Simulation summary

At the optB88-vdW level, SnGeSSe$_{3}$ (No. 156) shows an atomic volume of 25 Å^3/atom.
At the LDA level, CdZn2S3 (Imm2) shows an atomic volume of 20 Å^3/atom.
At the PET-OMat-S (machine-learned potential) level, La$_{3}$Bi$_{6}$SbAs$_{2}$ (No. 12) (+0.5% biaxial strain in the (010) plane) (remark: doubtful: it relaxed to a cell whose proportions differ from the given one's by over 8%) shows an atomic volume of 30 Å^3/atom.
According to SevenNet-l3i5 (machine-learned potential), zinc blende beryllium selenide (No. 216) (+1.2% biaxial strain in the (111) plane) has an atomic volume of 18 Å^3/atom.